DFT results

Ga2Al2AsSb3 (#8) | r²SCAN | density of states within about 0.4 eV of the Fermi energy: 0.043 states/eV per atom
Ti3Cr2Si3 (#193), vanadium on the Ti site, 1 in 12 | GGA-PBEsol | density of states within about 0.4 eV of the Fermi energy: 0.819 states/eV per atom
B2 TiRu (Pm-3m), Nb substituting for Ru, 1 in 16 | r²SCAN | density of states within about 0.4 eV of the Fermi energy: 0.413 states/eV per atom
W3GaAl3Ge2 (#5) | optB88-vdW | density of states within about 0.4 eV of the Fermi energy: 0.360 states/eV per atom
Ta3Si5C8 (#6), Sb on the Si site (site 4 of 5), 1 in 10 | r2SCAN-L | density of states within about 0.4 eV of the Fermi energy: 0.296 states/eV per atom
LuAlSi (#63), neutral missing Si atom, 36-atom cell | HSE06 | density of states within about 0.4 eV of the Fermi energy: 0.251 states/eV per atom
L12 titanium trialuminide (#221), Cd on the Ti site, 1 in 8 | BEEF-vdW | density of states within about 0.4 eV of the Fermi energy: 0.531 states/eV per atom
ThSi2-type yttrium disilicide, Ta on the Y site, 25% Ta | SCAN+rVV10 | density of states within about 0.4 eV of the Fermi energy: 0.344 states/eV per atom
Ta4MoS3Se7 (#8), Sb on the S site (site 1 of 3), 1 in 9 | HSE06+D3(BJ) (remark: doubtful: this method may have relaxed the cell to another structure than the given one) | density of states within about 0.4 eV of the Fermi energy: 0.362 states/eV per atom
AgCu2MnSe4 (#121) | SOGGA11 | density of states within about 0.4 eV of the Fermi energy: 0.690 states/eV per atom | spin polarization ratio near the Fermi energy: 28.11 % | largest single-site spin moment (m_max): 3.134 μ_B
Ni6HfGe4 (#187), neutral missing Ge atom (6-fold site), 33-atom cell | r2SCAN+rVV10 | density of states within about 0.4 eV of the Fermi energy: 0.526 states/eV per atom
Au2SiSb5Se6 (#1), close pair | HSE06 | density of states within about 0.4 eV of the Fermi energy: 0.278 states/eV per atom